Relaxed structures from a DFT study of Ti on Al's site in InAl3As4 (P-43m)

They can include metastable forms and reference structures, such as a clean host or a free molecule. Learned potentials proposed many of the starting structures, and made any amorphous part.

A periodic cell (Al17As24In6Ti, charge +1), relaxed in r2SCAN:
48
Lattice="-5.7807 -5.7807 5.7807 -5.7807 5.7807 5.7807 -5.7807 0 -11.5614" pbc="T T T"
As -7.319 1.506 -7.285
Al -8.643 -2.868 -5.801
In -11.552 -0.002 -5.783
In -5.741 -0.001 -5.786
Al -8.703 2.911 -5.757
As -10.033 -4.27 -4.269
As -7.271 -1.493 -4.289
As -10.064 1.501 -4.271
Ti -11.567 -2.883 -2.885
Al -8.634 0.029 -2.913
Al -2.891 -0.006 -2.89
Al -11.563 2.896 -2.89
Al -5.774 2.886 -2.892
As -7.265 -4.277 -1.509
As -10.013 -1.506 -1.513
As -4.269 -1.512 -1.51
As -13.064 1.506 -1.509
As -7.273 1.509 -1.503
As -10.045 4.269 -1.515
Al -8.631 -2.911 0.018
In -11.572 0.001 -0.002
In -5.779 -0.014 -0.01
In -0.04 0 0.001
Al -8.664 2.886 -0.002
As -10.046 -4.27 1.502
As -13.058 -1.512 1.499
As -7.281 -1.498 1.509
As -1.516 -1.509 1.514
As -10.046 1.493 1.493
As -4.3 1.503 1.51
As -7.291 4.273 1.507
Al -5.793 -2.894 2.891
Al -14.421 -0.016 2.909
Al -8.672 -0.008 2.891
Al -2.924 -0.017 2.871
Al -11.547 2.888 2.878
Al -5.801 2.888 2.903
As -7.299 -4.27 4.279
As -10.062 -1.503 4.269
As -4.285 -1.516 4.281
As -7.299 1.492 4.29
As -4.294 4.285 4.288
Al -8.713 -2.911 5.765
In -11.562 -0.012 5.785
Al -8.68 2.886 5.785
As -7.332 -1.503 7.293
As -10.072 1.51 7.286
Al -8.712 0.029 8.694

A periodic cell (Al17As24In6Ti, charge -1, atomic moments summing to 1.6 μB), relaxed in r2SCAN:
48
Lattice="-5.7807 -5.7807 5.7807 -5.7807 5.7807 5.7807 -5.7807 0 -11.5614" pbc="T T T"
As -7.292 -1.491 -10.045
As -10.076 -1.534 -7.252
As -7.374 1.457 -7.248
Al -8.636 -2.92 -5.787
In -5.801 0.003 -5.8
Al -8.71 2.858 -5.772
As -9.975 -4.319 -4.307
As -7.273 -1.506 -4.272
As -10.078 1.49 -4.255
Ti -11.567 -2.891 -2.887
Al -5.783 -2.89 -2.885
Al -8.64 0.02 -2.875
Al -2.892 0.004 -2.889
Al -11.566 2.889 -2.89
As -7.274 -4.286 -1.498
As -9.962 -1.473 -1.474
As -4.276 -1.505 -1.503
As -13.051 1.49 -1.522
As -7.259 1.535 -1.508
As -10.052 4.284 -1.52
Al -8.637 -2.873 0.015
In -17.318 0.006 0.015
In -11.526 -0.015 -0.022
In -5.79 -0.003 -0.002
Al -8.675 2.902 -0.011
As -10.043 -4.283 1.486
As -13.051 -1.529 1.468
As -7.275 -1.496 1.534
As -10.057 1.521 1.504
As -4.29 1.494 1.502
As -7.287 4.279 1.503
Al -11.549 -2.889 2.856
Al -5.801 -2.891 2.923
Al -14.413 -0.024 2.86
Al -8.673 0.019 2.89
Al -2.933 -0.026 2.923
Al -5.784 2.891 2.887
As -10.067 -1.5 4.245
As -7.304 -4.283 4.297
As -7.288 1.52 4.278
As -4.288 4.272 4.271
Al -8.707 -2.873 5.769
In -11.551 -0.006 5.778
In -5.814 -0.015 5.798
Al -8.669 2.902 5.793
As -7.381 -1.469 7.253
As -10.087 1.534 7.288
Al -8.706 0.021 8.654

A periodic cell (Al17As24In6Ti, charge -3, atomic moments summing to 1.5 μB), relaxed in r2SCAN:
48
Lattice="-5.7807 -5.7807 5.7807 -5.7807 5.7807 5.7807 -5.7807 0 -11.5614" pbc="T T T"
As -7.293 -1.464 -10.037
Al -8.699 -0.01 -8.592
As -10.088 -1.503 -7.209
As -7.372 1.491 -7.227
In -5.817 -0.013 -5.807
In -11.52 -5.738 -5.732
Al -8.646 -2.853 -5.711
Al -8.699 2.869 -5.706
As -10.002 -4.246 -4.233
As -7.238 -1.486 -4.209
As -10.107 1.483 -4.213
Al -2.884 0.025 -2.886
Al -14.436 0.06 -2.865
Al -11.566 2.925 -2.853
Al -8.595 0.057 -2.839
Ti -11.541 -2.73 -2.734
As -7.226 -4.257 -1.492
As -15.831 -1.484 -1.48
As -4.278 -1.471 -1.492
As -13.083 1.624 -1.483
As -7.238 1.601 -1.477
As -10.023 4.297 -1.493
As -9.739 -1.393 -1.355
In -12.216 -0.779 -0.787
In -5.806 0.022 0.018
Al -8.555 -2.868 0.061
Al -8.746 2.847 0.077
As -10.237 1.369 1.329
As -10.036 -4.269 1.483
As -4.28 1.518 1.532
As -7.286 4.296 1.5
As -13.082 -1.523 1.588
As -7.26 -1.455 1.604
Al -8.747 0.14 2.815
Al -11.459 2.84 2.84
Al -11.521 -2.855 2.878
Al -5.779 -2.863 2.944
Al -14.417 0.024 2.902
Al -5.785 2.931 2.913
As -10.02 -1.466 4.228
As -7.293 -4.262 4.308
As -7.305 1.55 4.274
Al -8.702 -2.844 5.775
In -11.53 0.001 5.772
In -5.866 0 5.822
Al -8.676 2.928 5.798
As -7.395 -1.473 7.278
As -10.082 1.551 7.303

A periodic cell (Al17As24In6Ti, charge -3, atomic moments summing to 2 μB), relaxed in r2SCAN:
48
Lattice="-5.7807 -5.7807 5.7807 -5.7807 5.7807 5.7807 -5.7807 0 -11.5614" pbc="T T T"
As -7.297 -1.469 -10.027
As -10.071 -1.53 -7.24
As -7.401 1.48 -7.233
In -11.541 -5.751 -5.751
Al -8.627 -2.918 -5.779
In -5.816 0.03 -5.794
Al -8.734 2.86 -5.763
As -9.964 -4.295 -4.306
As -7.276 -1.498 -4.258
As -10.093 1.485 -4.243
Ti -11.573 -2.912 -2.876
Al -5.788 -2.88 -2.871
Al -8.662 0.013 -2.858
Al -2.901 0.015 -2.879
Al -11.572 2.885 -2.882
As -7.28 -4.273 -1.484
As -9.974 -1.493 -1.467
As -4.28 -1.489 -1.493
As -13.048 1.488 -1.518
As -7.286 1.55 -1.496
As -10.064 4.306 -1.515
Al -8.643 -2.857 0.033
In -11.522 -0.021 -0.015
In -5.804 0.013 0
Al -8.694 2.926 -0.001
As -10.055 -4.269 1.503
As -13.072 -1.526 1.476
As -10.069 1.539 1.516
As -4.303 1.51 1.506
As -7.299 4.297 1.513
As -7.276 -1.472 1.555
Al -11.568 -2.875 2.87
Al -5.796 -2.877 2.93
Al -14.416 -0.002 2.868
Al -8.678 0.047 2.902
Al -2.949 -0.003 2.933
Al -5.794 2.903 2.891
As -10.083 -1.476 4.243
As -7.308 -4.269 4.3
As -7.289 1.54 4.287
As -4.301 4.281 4.276
Al -8.719 -2.857 5.77
In -11.553 0.012 5.795
In -5.836 -0.026 5.812
Al -8.664 2.926 5.802
As -7.384 -1.493 7.267
As -10.076 1.55 7.295
Al -8.699 0.015 8.655

A periodic cell (Al17As24In6Ti, charge -2, atomic moments summing to 1.8 μB), relaxed in r2SCAN:
48
Lattice="-5.7807 -5.7807 5.7807 -5.7807 5.7807 5.7807 -5.7807 0 -11.5614" pbc="T T T"
As -7.299 -1.487 -10.037
As -7.384 1.465 -7.258
As -10.074 -1.542 -7.239
Al -8.626 -2.93 -5.778
In -5.802 0.015 -5.814
Al -8.723 2.848 -5.785
In -11.538 -5.758 -5.746
As -9.963 -4.309 -4.294
As -7.261 -1.504 -4.277
As -10.077 1.482 -4.253
Ti -11.567 -2.89 -2.885
Al -5.777 -2.888 -2.889
Al -8.631 0.015 -2.874
Al -2.892 0.004 -2.89
Al -11.567 2.882 -2.892
As -7.265 -4.286 -1.501
As -9.944 -1.485 -1.485
As -4.273 -1.504 -1.504
As -13.052 1.482 -1.525
As -7.258 1.541 -1.508
As -10.047 4.289 -1.528
Al -8.623 -2.869 0.01
In -11.517 -0.033 -0.04
In -5.792 -0.004 -0.004
Al -8.676 2.91 -0.014
As -10.036 -4.28 1.479
As -13.053 -1.539 1.454
As -7.272 -1.49 1.542
As -10.059 1.521 1.495
As -4.299 1.496 1.504
As -7.288 4.282 1.504
Al -11.548 -2.886 2.85
Al -5.801 -2.89 2.932
Al -14.398 -0.023 2.853
Al -8.672 0.029 2.889
Al -2.945 -0.02 2.931
Al -5.789 2.89 2.892
As -10.071 -1.493 4.237
As -7.31 -4.282 4.303
As -7.285 1.517 4.285
As -4.304 4.276 4.276
Al -8.719 -2.872 5.772
In -11.549 -0.006 5.78
In -5.826 -0.032 5.818
Al -8.665 2.905 5.795
As -7.4 -1.485 7.266
As -10.089 1.542 7.287
Al -8.714 0.018 8.653

A periodic cell (Al17As24In6Ti, atomic moments summing to 0.9 μB), relaxed in r2SCAN:
48
Lattice="-5.7807 -5.7807 5.7807 -5.7807 5.7807 5.7807 -5.7807 0 -11.5614" pbc="T T T"
As -10.078 -1.531 -7.261
As -7.374 1.485 -7.274
In -11.574 -5.76 -5.753
Al -8.634 -2.894 -5.794
In -11.578 -0.026 -5.754
In -5.767 0.02 -5.813
Al -8.713 2.885 -5.764
As -9.979 -4.291 -4.281
As -7.26 -1.487 -4.296
As -10.074 1.495 -4.262
Ti -11.567 -2.885 -2.884
Al -8.625 0.03 -2.899
Al -2.891 -0.003 -2.89
Al -11.565 2.894 -2.89
As -7.262 -4.282 -1.509
As -9.959 -1.491 -1.505
As -4.272 -1.512 -1.51
As -13.055 1.498 -1.516
As -7.26 1.525 -1.509
As -10.044 4.279 -1.52
Al -8.626 -2.892 0.012
In -11.546 -0.024 -0.031
In -5.783 -0.009 -0.008
Al -8.667 2.893 -0.009
As -10.038 -4.276 1.489
As -13.049 -1.526 1.479
As -7.277 -1.495 1.52
As -1.518 -1.498 1.519
As -10.051 1.496 1.485
As -4.303 1.499 1.51
As -7.288 4.273 1.507
Al -11.544 -2.892 2.87
Al -5.804 -2.893 2.91
Al -14.406 -0.023 2.88
Al -8.672 0.005 2.891
Al -2.941 -0.025 2.901
Al -11.551 2.889 2.874
Al -5.796 2.888 2.907
As -7.306 -4.276 4.293
As -10.066 -1.5 4.257
As -7.294 1.495 4.297
As -4.303 4.29 4.295
Al -8.718 -2.892 5.77
In -11.557 -0.008 5.783
Al -8.677 2.893 5.791
As -7.385 -1.489 7.285
As -10.085 1.525 7.291
Al -8.719 0.029 8.68

A periodic cell (Al35As48In12Ti, charge +1), relaxed in r2SCAN:
96
Lattice="5.7807 11.5614 5.7807 5.7807 5.7807 -11.5614 -5.7807 11.5614 -5.7807" pbc="T T T"
As 4.263 13.06 -13.062
As 1.502 15.835 -13.062
In -0.008 11.571 -11.561
Al 2.892 14.452 -11.552
In 0.018 17.343 -11.548
Al 2.919 20.214 -11.537
As 1.501 13.073 -10.053
As -1.511 15.845 -10.064
As 4.281 15.84 -10.062
As 4.286 21.622 -10.056
As 4.256 10.046 -10.045
As 7.292 13.075 -10.047
As 1.51 18.852 -10.046
As 7.291 24.63 -10.046
Ti 5.781 8.664 -8.666
Al 0 14.466 -8.671
Al 5.782 14.46 -8.671
Al 2.896 17.334 -8.669
Al 0.001 20.233 -8.663
Al 5.782 20.227 -8.671
Al 2.89 23.109 -8.668
Al 5.78 26.009 -8.669
Al 2.862 11.578 -8.649
As 4.235 7.291 -7.292
As 1.489 10.059 -7.282
As 7.31 10.051 -7.292
As -1.511 13.076 -7.297
As 4.267 13.079 -7.297
As 1.503 15.842 -7.284
As 7.283 15.839 -7.282
As 4.265 18.857 -7.294
As 1.5 21.617 -7.281
As 7.275 21.622 -7.283
As 4.265 24.634 -7.295
Al -2.892 8.67 -5.771
Al 2.86 8.695 -5.755
In -0.004 11.582 -5.776
In 5.755 11.579 -5.778
Al 8.667 14.449 -5.785
Al -2.864 14.48 -5.8
Al 2.887 14.457 -5.778
In 5.768 17.347 -5.79
In 11.536 17.346 -5.791
In 0.009 17.362 -5.784
Al 2.889 20.234 -5.778
Al 8.64 20.215 -5.798
As 1.498 7.285 -4.271
As -1.493 10.054 -4.278
As 4.28 10.055 -4.275
As -4.241 13.072 -4.265
As 1.515 13.068 -4.272
As 7.294 13.057 -4.279
As -1.487 15.841 -4.28
As 4.278 15.836 -4.28
As 10.058 15.834 -4.278
As 7.276 18.849 -4.271
As 1.514 18.853 -4.266
As 4.273 21.623 -4.276
Al 2.89 5.784 -2.891
Al 0.002 8.67 -2.88
Al -2.862 11.534 -2.866
Al 2.888 11.555 -2.885
Al 5.775 14.443 -2.899
Al 0.014 14.452 -2.89
Al 2.89 17.333 -2.889
Al 8.64 17.312 -2.911
Al -2.86 17.358 -2.911
Al 0.006 20.239 -2.89
Al 5.768 20.233 -2.889
Al 2.888 23.122 -2.892
As 1.5 4.278 -1.506
As 4.268 7.292 -1.51
As 1.505 10.052 -1.5
As -1.499 13.072 -1.51
As 4.268 13.07 -1.514
As 1.506 15.836 -1.501
As 7.271 15.83 -1.503
As -1.503 18.858 -1.508
As 4.26 18.856 -1.511
As 1.508 21.628 -1.492
In 0.021 5.8 -0.004
Al 2.898 8.676 0.003
In 0.01 11.566 0.004
In 5.778 11.571 -0.002
Al 8.667 14.449 -0.003
Al 2.892 14.45 0
In 0.005 17.349 -0.001
In 5.77 17.351 -0.007
As 4.282 10.06 1.506
As 1.512 13.07 1.51
As 7.288 13.072 1.51
As 4.279 15.837 1.501
Al 2.887 11.552 2.888
Al 5.78 14.454 2.885
Al 2.889 17.328 2.89
As 4.265 13.078 4.265

A periodic cell (Al35As48In12Ti, charge -1, atomic moments summing to 1.5 μB), relaxed in r2SCAN:
96
Lattice="5.7807 11.5614 5.7807 5.7807 5.7807 -11.5614 -5.7807 11.5614 -5.7807" pbc="T T T"
Al 0.002 14.462 -14.448
As 4.26 13.071 -13.069
As 1.501 15.852 -13.065
In 0.004 11.571 -11.568
Al 2.881 14.457 -11.568
In -0.041 17.362 -11.577
In 5.778 23.134 -11.559
In 5.746 11.549 -11.545
Al 2.912 20.25 -11.548
As 4.195 10.08 -10.084
As 1.495 13.089 -10.06
As 4.283 15.831 -10.063
As 1.51 18.845 -10.064
As -1.512 15.835 -10.048
As 7.295 18.84 -10.043
As 4.294 21.621 -10.042
Al 0.004 8.666 -8.671
Ti 5.78 8.662 -8.668
Al -2.877 11.551 -8.672
Al 2.865 11.564 -8.691
Al 5.783 14.438 -8.672
Al -0.001 14.458 -8.682
Al 2.889 17.333 -8.682
Al 0.001 20.226 -8.682
Al 5.783 20.23 -8.672
Al 2.893 23.12 -8.669
Al 8.668 23.116 -8.669
As 4.179 7.253 -7.263
As 1.502 10.051 -7.282
As 7.369 10.084 -7.257
As -1.486 13.067 -7.313
As 4.27 13.056 -7.296
As 1.508 15.832 -7.289
As 7.283 15.829 -7.281
As 4.271 18.843 -7.299
As 10.05 18.847 -7.278
As 1.501 21.616 -7.287
As 7.27 21.615 -7.299
As 4.267 24.64 -7.288
Al 2.884 2.887 -5.769
In -0.001 5.785 -5.772
Al 2.863 8.64 -5.762
Al -2.884 8.667 -5.78
In -5.745 11.58 -5.764
In -0.001 11.559 -5.787
In 5.814 11.55 -5.798
Al -2.865 14.424 -5.791
Al 2.894 14.437 -5.787
Al 8.681 14.458 -5.768
In 0.004 17.341 -5.784
In 5.781 17.344 -5.779
Al 2.895 20.227 -5.787
Al 8.649 20.247 -5.787
As -1.479 10.032 -4.28
As 4.279 10.05 -4.293
As -4.185 13.034 -4.297
As 1.511 13.06 -4.272
As 7.29 13.073 -4.265
As -1.494 15.836 -4.281
As 4.275 15.827 -4.281
As 10.062 15.851 -4.273
As 1.517 18.844 -4.277
As 7.285 18.839 -4.271
As 4.285 21.613 -4.288
As 1.492 7.274 -4.239
Al 0 2.885 -2.876
Al 2.88 5.76 -2.875
Al -0.005 8.654 -2.877
Al -2.864 11.537 -2.911
Al 2.89 11.535 -2.896
Al 0.003 14.446 -2.89
Al 5.768 14.434 -2.887
Al -2.859 17.348 -2.868
Al 2.891 17.327 -2.891
Al 8.641 17.311 -2.863
Al 0.024 20.238 -2.892
As 1.5 4.267 -1.484
As 4.272 7.285 -1.512
As 1.503 10.044 -1.498
As -1.506 13.066 -1.509
As 4.255 13.057 -1.512
As 1.502 15.835 -1.496
As 7.252 15.807 -1.493
As 4.271 18.843 -1.513
As -1.486 18.879 -1.509
As 1.517 21.616 -1.509
Al 2.889 8.658 0.007
In 0.003 11.568 -0.003
In 5.779 11.565 -0.002
Al 2.888 14.445 0.007
As 1.512 7.271 1.511
As 4.284 10.05 1.503
As 7.286 13.059 1.517
As 4.276 15.831 1.509
As 1.51 18.854 1.511
Al 2.901 11.549 2.902

A periodic cell (Al35As48In12Ti, atomic moments summing to 0.9 μB), relaxed in r2SCAN:
96
Lattice="5.7807 11.5614 5.7807 5.7807 5.7807 -11.5614 -5.7807 11.5614 -5.7807" pbc="T T T"
Al 0 14.455 -14.448
As 4.261 13.057 -13.055
As 1.499 15.846 -13.062
In -0.007 11.573 -11.565
Al 2.884 14.455 -11.558
In -0.012 17.373 -11.578
In 5.784 5.812 -11.541
In 5.773 11.552 -11.539
Al 2.925 20.235 -11.54
As 4.204 10.058 -10.059
As 1.491 13.086 -10.058
As 4.285 15.836 -10.065
As -1.51 15.853 -10.069
As 1.512 18.852 -10.058
As 4.297 21.621 -10.047
As 7.293 24.634 -10.045
Ti 5.785 8.663 -8.664
Al -2.885 11.561 -8.67
Al 2.855 11.573 -8.674
Al 5.783 14.447 -8.673
Al -0.002 14.472 -8.684
Al 2.893 17.332 -8.679
Al 5.784 20.228 -8.671
Al 2.892 23.112 -8.672
Al 8.667 23.111 -8.667
As 4.179 7.279 -7.286
As 1.487 10.059 -7.28
As 7.364 10.065 -7.275
As -1.496 13.08 -7.31
As 4.267 13.065 -7.3
As 1.506 15.84 -7.289
As 7.281 15.834 -7.282
As 4.265 18.851 -7.3
As 10.045 18.856 -7.285
As 1.5 21.617 -7.285
As 7.266 21.619 -7.291
As 4.261 24.638 -7.294
Al -2.888 8.671 -5.772
Al 2.851 8.666 -5.758
In -0.007 11.575 -5.78
In 5.783 11.552 -5.803
Al 2.889 14.445 -5.786
Al -2.858 14.455 -5.796
Al 8.676 14.454 -5.778
In 5.769 17.344 -5.788
In 0.013 17.358 -5.784
Al 2.893 20.232 -5.784
Al 8.637 20.233 -5.792
As 1.488 7.276 -4.252
As -1.482 10.04 -4.275
As 4.278 10.051 -4.289
As -4.186 13.058 -4.275
As 1.513 13.064 -4.272
As 7.29 13.056 -4.282
As -1.482 15.844 -4.283
As 4.273 15.829 -4.284
As 10.059 15.845 -4.274
As 7.272 18.843 -4.275
As 1.519 18.855 -4.268
As 4.276 21.62 -4.282
Al -0.001 2.889 -2.884
Al 2.884 5.774 -2.884
Al -0.003 8.656 -2.872
Al 5.781 8.67 -2.895
Al -2.855 11.534 -2.885
Al 2.888 11.543 -2.893
Al 5.769 14.433 -2.9
Al 0.011 14.451 -2.889
Al 2.892 17.33 -2.89
Al 8.63 17.309 -2.888
Al -2.849 17.356 -2.885
Al 0.021 20.249 -2.885
Al 5.772 20.231 -2.89
As 1.499 4.273 -1.493
As 4.271 7.289 -1.513
As 1.507 10.044 -1.499
As -1.495 13.069 -1.505
As 4.26 13.062 -1.516
As 1.506 15.837 -1.497
As 7.254 15.813 -1.501
As -1.486 18.874 -1.508
As 4.261 18.851 -1.511
As 1.511 21.638 -1.486
Al 2.896 8.664 0.006
In 0.014 11.566 0.002
In 5.779 11.57 -0.003
Al 2.892 14.447 0.004
Al 8.663 14.451 0.003
In 5.77 17.346 -0.001
In 0.005 17.353 0.002
As 1.514 7.279 1.515
As 4.285 10.056 1.505
As 1.517 13.065 1.516
As 7.287 13.068 1.514
As 4.276 15.834 1.507
Al 2.896 11.549 2.897

A periodic cell (Al17As24In6Ti, charge +1), relaxed in HSE06:
48
Lattice="-5.7807 -5.7807 5.7807 -5.7807 5.7807 5.7807 -5.7807 0 -11.5614" pbc="T T T"
As -7.316 1.514 -7.296
Al -8.648 -2.867 -5.798
In -11.553 -0.004 -5.779
In -5.743 0.003 -5.789
Al -8.698 2.914 -5.76
As -10.036 -4.261 -4.258
As -7.272 -1.494 -4.289
As -10.065 1.506 -4.275
Ti -11.567 -2.881 -2.884
Al -8.638 0.03 -2.919
Al -2.891 -0.007 -2.891
Al -11.565 2.895 -2.891
As -7.269 -4.273 -1.512
As -10.015 -1.514 -1.523
As -4.271 -1.512 -1.508
As -13.063 1.509 -1.505
As -7.276 1.506 -1.506
As -10.049 4.268 -1.513
Al -8.639 -2.915 0.018
In -11.572 -0.004 -0.005
In -5.779 -0.012 -0.007
In -0.036 0.005 0.003
Al -8.664 2.885 -0.003
As -10.05 -4.271 1.508
As -13.061 -1.509 1.504
As -7.285 -1.503 1.508
As -1.513 -1.509 1.51
As -10.048 1.491 1.49
As -4.295 1.506 1.512
As -7.289 4.271 1.507
Al -11.557 -2.892 2.891
Al -5.79 -2.893 2.889
Al -14.427 -0.013 2.913
Al -8.672 -0.007 2.89
Al -2.92 -0.015 2.868
Al -11.546 2.888 2.876
Al -5.8 2.886 2.903
As -7.297 -4.27 4.274
As -10.058 -1.505 4.271
As -4.284 -1.513 4.28
As -7.298 1.491 4.29
As -4.293 4.284 4.288
Al -8.706 -2.914 5.766
In -11.562 -0.012 5.782
Al -8.68 2.884 5.786
As -7.328 -1.511 7.303
As -10.07 1.505 7.288
Al -8.706 0.029 8.699

A periodic cell (Al17As24In6Ti, net moment 1 μB), relaxed in HSE06:
48
Lattice="-5.7807 -5.7807 5.7807 -5.7807 5.7807 5.7807 -5.7807 0 -11.5614" pbc="T T T"
As -10.077 -1.531 -7.259
As -7.373 1.488 -7.272
In -11.571 -5.762 -5.755
Al -8.634 -2.897 -5.793
In -11.58 -0.023 -5.755
In -5.77 0.016 -5.81
Al -8.713 2.884 -5.763
As -9.979 -4.287 -4.282
As -7.264 -1.493 -4.289
As -10.076 1.497 -4.261
Ti -11.567 -2.885 -2.884
Al -8.629 0.03 -2.899
Al -2.892 -0.004 -2.891
Al -11.565 2.895 -2.89
As -7.268 -4.281 -1.511
As -9.958 -1.494 -1.505
As -4.273 -1.51 -1.506
As -13.053 1.498 -1.519
As -7.261 1.528 -1.513
As -10.044 4.28 -1.52
Al -8.627 -2.891 0.013
In -11.544 -0.022 -0.03
In -5.786 -0.007 -0.006
Al -8.669 2.892 -0.008
As -10.038 -4.278 1.489
As -13.049 -1.527 1.479
As -7.278 -1.499 1.525
As -1.518 -1.498 1.518
As -10.055 1.499 1.488
As -4.296 1.498 1.512
As -7.288 4.273 1.505
Al -11.544 -2.892 2.866
Al -5.803 -2.893 2.914
Al -14.41 -0.022 2.876
Al -8.672 0.008 2.89
Al -2.936 -0.024 2.904
Al -11.552 2.889 2.879
Al -5.794 2.888 2.901
As -7.308 -4.277 4.292
As -10.065 -1.501 4.254
As -7.291 1.499 4.292
As -4.301 4.285 4.29
Al -8.717 -2.89 5.771
In -11.555 -0.007 5.782
Al -8.675 2.892 5.791
As -7.385 -1.491 7.285
As -10.085 1.527 7.294
Al -8.716 0.028 8.679

A periodic cell (Al17As24In6Ti, charge -1, net moment 2 μB), relaxed in HSE06:
48
Lattice="-5.7807 -5.7807 5.7807 -5.7807 5.7807 5.7807 -5.7807 0 -11.5614" pbc="T T T"
As -7.294 -1.493 -10.046
As -10.078 -1.541 -7.252
As -7.38 1.452 -7.243
Al -8.637 -2.926 -5.785
In -5.808 -0.005 -5.794
Al -8.708 2.854 -5.772
As -9.972 -4.324 -4.313
As -7.277 -1.516 -4.261
As -10.078 1.493 -4.253
Ti -11.567 -2.885 -2.888
Al -5.783 -2.892 -2.876
Al -8.64 0.022 -2.871
Al -2.892 0.004 -2.891
Al -11.564 2.893 -2.891
As -7.287 -4.287 -1.504
As -9.953 -1.464 -1.466
As -4.276 -1.5 -1.499
As -13.05 1.496 -1.527
As -7.257 1.541 -1.512
As -10.049 4.286 -1.516
Al -8.637 -2.867 0.016
In -17.314 -0.003 0.011
In -11.529 -0.012 -0.021
In -5.791 0.003 0.001
Al -8.676 2.899 -0.008
As -10.041 -4.289 1.479
As -13.045 -1.537 1.471
As -7.274 -1.494 1.54
As -10.064 1.522 1.507
As -4.278 1.495 1.504
As -7.286 4.283 1.497
Al -14.416 -0.027 2.85
Al -11.541 -2.894 2.852
Al -5.806 -2.893 2.928
Al -8.673 0.025 2.891
Al -2.931 -0.029 2.93
Al -5.784 2.89 2.876
As -10.07 -1.497 4.24
As -7.305 -4.288 4.301
As -7.283 1.525 4.275
As -4.286 4.262 4.261
Al -8.707 -2.867 5.766
In -11.551 0.003 5.776
In -5.813 -0.012 5.796
Al -8.67 2.9 5.792
As -7.39 -1.461 7.244
As -10.088 1.539 7.295
Al -8.704 0.021 8.652

A periodic cell (Al17As24In6Ti, charge -3, net moment 2 μB), relaxed in HSE06:
48
Lattice="-5.7807 -5.7807 5.7807 -5.7807 5.7807 5.7807 -5.7807 0 -11.5614" pbc="T T T"
As -7.284 -1.461 -10.036
Al -8.694 -0.009 -8.592
As -10.085 -1.497 -7.204
As -7.37 1.486 -7.222
In -5.821 -0.017 -5.804
In -11.517 -5.741 -5.74
Al -8.646 -2.859 -5.711
Al -8.697 2.868 -5.708
As -10.006 -4.256 -4.241
As -7.248 -1.484 -4.208
As -10.11 1.476 -4.22
Al -2.887 0.029 -2.884
Al -14.43 0.06 -2.863
Al -11.558 2.928 -2.856
Al -8.598 0.06 -2.831
Ti -11.535 -2.741 -2.748
As -7.227 -4.256 -1.488
As -15.824 -1.48 -1.479
As -4.273 -1.478 -1.496
As -13.075 1.627 -1.485
As -7.233 1.601 -1.474
As -10.021 4.306 -1.493
As -9.75 -1.39 -1.35
In -12.232 -0.784 -0.788
In -5.803 0.015 0.013
Al -8.556 -2.863 0.064
Al -8.745 2.85 0.075
As -10.239 1.368 1.328
As -10.043 -4.271 1.479
As -4.282 1.513 1.525
As -7.293 4.288 1.513
As -13.082 -1.528 1.59
As -7.252 -1.456 1.604
Al -8.745 0.135 2.815
Al -11.466 2.843 2.84
Al -11.518 -2.852 2.881
Al -5.775 -2.862 2.949
Al -14.414 0.028 2.899
Al -5.776 2.932 2.914
As -10.022 -1.461 4.237
As -7.291 -4.263 4.307
As -7.311 1.56 4.268
Al -8.699 -2.843 5.775
In -11.54 -0.002 5.779
In -5.868 0.007 5.812
Al -8.676 2.931 5.807
As -7.395 -1.463 7.269
As -10.088 1.547 7.302

A periodic cell (Al17As24In6Ti, charge -2, net moment 3 μB), relaxed in HSE06:
48
Lattice="-5.7807 -5.7807 5.7807 -5.7807 5.7807 5.7807 -5.7807 0 -11.5614" pbc="T T T"
As -7.293 -1.484 -10.034
As -7.384 1.452 -7.252
As -10.074 -1.544 -7.239
In -11.542 -5.759 -5.757
Al -8.631 -2.946 -5.781
In -5.796 0.013 -5.804
Al -8.719 2.833 -5.779
As -9.962 -4.324 -4.298
As -7.271 -1.512 -4.277
As -10.079 1.482 -4.248
Ti -11.569 -2.885 -2.89
Al -5.781 -2.885 -2.887
Al -8.621 0.024 -2.87
Al -2.893 -0.004 -2.892
Al -11.567 2.877 -2.892
As -7.272 -4.283 -1.5
As -9.94 -1.469 -1.478
As -4.271 -1.506 -1.502
As -13.049 1.483 -1.527
As -7.25 1.547 -1.506
As -10.053 4.291 -1.532
Al -8.629 -2.861 0.012
In -11.521 -0.021 -0.027
In -5.794 -0.017 -0.003
Al -8.679 2.915 -0.018
As -10.033 -4.279 1.483
As -13.053 -1.544 1.456
As -7.272 -1.496 1.549
As -10.057 1.524 1.498
As -4.293 1.496 1.499
As -7.29 4.276 1.505
Al -11.547 -2.883 2.846
Al -5.8 -2.889 2.935
Al -14.396 -0.024 2.854
Al -8.675 0.021 2.889
Al -2.947 -0.019 2.929
Al -5.782 2.89 2.889
As -10.072 -1.499 4.234
As -7.313 -4.282 4.297
As -7.29 1.522 4.28
As -4.294 4.27 4.277
Al -8.713 -2.866 5.771
In -11.551 -0.017 5.778
In -5.82 -0.014 5.804
Al -8.663 2.909 5.802
As -7.405 -1.463 7.253
As -10.096 1.545 7.286
Al -8.721 0.029 8.651
